Within HSE06-D3(BJ)//r²SCAN+rVV10, the reaction O-H* + MoCl5 → O-MoCl4* + HCl at a full inhibitor layer of bis(dimethylamino)dimethylsilane (bound by SiMe2(NMe2)2 + H* → SiC4H12N* + C2H7N; 0.7 per nm²) on methylated amorphous SiO2 (a model of SiOCH), with 2.8 Si-CH3 and 1.4 OH per nm² (1.45 nm² cell) (remark: not checked against measurements; its electronic state is in doubt; one patch of a glass that a learned potential made; the adsorbed precursor is ionized, so this holds only at about one per cell; the slab may have a lower form) is found to have an activation barrier relative to the adsorbed state of 2.60 eV.